Calculated properties

Within transition-state theory on rev-vdW-DF2//r2SCAN+rVV10, the reaction Si2H6(g) → SiH3* + SiH3* (dissociative adsorption; SiH3 goes to the Si adatom and SiH3 to the Si rest atom) at an adatom and the nearest rest atom (bare Si and bare Si) on clean Si(111)-2x2, adatom model (1.54 nm² supercell) (remark: r2SCAN+rVV10 missed its lab check on barriers) is found to have a log10 of the rate constant of crossing the barrier in s⁻¹ (from the adsorbed state, 800 °C) of 9.0 and a log10 of the rate constant of crossing the barrier in s⁻¹ (from the adsorbed state, 1000 °C) of 9.4. The reaction O-SiHCl2* + H2O → O-SiHCl(OH)* + HCl (co-reactant's ligand exchange; following O-H* + SiHCl3 → O-SiHCl2* + HCl; the grafted Si is bonded to one O of the surface) on OH-covered a-SiO₂ with 4.1 OH nm⁻² (1.45 nm² supercell) was studied in transition-state theory on ωB97M-V//r2SCAN+rVV10 with a CCSD(T) cluster correction (remark: r2SCAN+rVV10 missed its lab check on barriers; one patch of a glass that a learned potential made), where its log10 of the rate constant of crossing the barrier in s⁻¹ (from the adsorbed state, 300 °C) equals 5.3 and its log10 of the rate constant of crossing the barrier in s⁻¹ (from the adsorbed state, 400 °C) equals 6.2.